GGA-PBE predicts that zinc-blende InSb (F-43m) has a bulk modulus of 37 GPa. In experiments on it, the bulk modulus is 46.9 GPa (298 K, from single-crystal elastic constants). GGA-PBEsol gives α-germanium(IV) nitride (+3.6% uniaxial deformation along [0001]) a mean transverse strain of -0.890 %. PET-OMat-S (machine-learned potential) predicts that cubic FeVP (F4̄3m, no. 216) has a volume of 13 Å³/atom. SevenNet-0 (machine-learned potential) predicts that hexagonal TiSiC₂ (P6₃mc, no. 186) has a shear modulus (Hill average) of 67.99 GPa, a Young's modulus (Hill average) of 182.5 GPa, an elastic constant C11 of 319.2 GPa, an elastic constant C12 of 161.3 GPa, an elastic constant C13 of 143.4 GPa and an elastic constant C33 of 228.6 GPa. rSCAN gives fluorite-type stannic oxide (Fm3̄m, no. 225) a calculated smallest direct gap of 2.117 eV. In experiments on SnO2 (P42/mnm), the band gap is 3.6 eV (n-type). GFN1-xTB (tight binding) predicts that trigonal Si₃C₂Ge (P3m1, no. 156) (pressurized to 8 GPa) (remark: doubtful: it relaxed to a cell whose proportions differ from the given one's by over 8%) has a density of states within about 0.2 eV of the Fermi level of 0.306 states/eV per atom. GGA-PBE predicts that CrMn22B3C3 (R3m) has a largest spin moment on one atom of 2.300 μB. PET-OMat-S (machine-learned potential) predicts that hexagonal NiIrGe (P6₃/mmc, no. 194) has an elastic constant C11 of 24.91 GPa, an elastic constant C12 of 504.0 GPa, an elastic constant C13 of 122.3 GPa, an elastic constant C33 of 271.6 GPa and an elastic constant C44 of 1.11 GPa.